First-principles data

According to HSE06 ΔSCF on r2SCAN+rVV10 geometries, a surface Zn atom (bonded to 3 O, and to N of the adsorbate; 1.2 Å below the adsorbate-free surface's top heavy atom) beside the adsorbed product of the step O-SnMe(NMe2)2* + H2O → O-SnMe(NMe2)(OH)* + HNMe2 (earlier: SnMe(NMe2)3 binds at O-H and loses NMe2 as HNMe2) on hydroxyl-covered wurtzite-type ZnO(0001) bearing 5.6 bridge-bonded OH groups per square nanometer (surface coverage 0.92 nm⁻²) (remark: its lab check passed, but had no case like this; the slab has an unscreened polarization field; the slab's own field lowers the top's lines by roughly 0.2 eV against the substrate's; the product may have lower forms) has a Zn 2p3/2 CLS relative to the substrate component of 0.29 eV.